{"formula": "gas-phase reaction TiCpF3 → TiCpF2 + F", "xc": "a collision-limit estimate on ωB97M(2)//PBE0-D3(BJ)", "remark": "not checked against measurements", "log10 of an upper bound on the high-pressure rate constant in s⁻¹ at 200 °C": -39.6, "log10 of an upper bound on the high-pressure rate constant in s⁻¹ at 300 °C": -29.6, "log10 of an upper bound on the high-pressure rate constant in s⁻¹ at 400 °C": -22.7}
{"formula": "the gas-phase reaction RhCp(CO)(OH2) → RhCp(OH2) + CO", "xc": "a collision-limit estimate on r2SCAN-D4//PBE0-D3(BJ)", "remark": "not checked against measurements", "log10 of an upper bound on the high-pressure rate constant in s⁻¹ at 400 °C": 0.5}
{"formula": "gas-phase reaction ScCl2(OMe) → ScCl2 + OMe", "xc": "a collision-limit estimate on ωB97M(2)//PBE0-D3(BJ)", "remark": "not checked against measurements", "log10 of an upper bound on the high-pressure rate constant in s⁻¹ at 200 °C": -36.1, "log10 of an upper bound on the high-pressure rate constant in s⁻¹ at 300 °C": -26.6, "log10 of an upper bound on the high-pressure rate constant in s⁻¹ at 400 °C": -19.9}
{"formula": "the gas-phase reaction Ga(CF3)Cl2 → GaCl2 + CF3", "xc": "a collision-limit estimate on ωB97M-V//PBE0-D3(BJ)", "remark": "not checked against measurements", "log10 of an upper bound on the high-pressure rate constant in s⁻¹ at 200 °C": -12.0, "log10 of an upper bound on the high-pressure rate constant in s⁻¹ at 300 °C": -6.6, "log10 of an upper bound on the high-pressure rate constant in s⁻¹ at 400 °C": -2.9}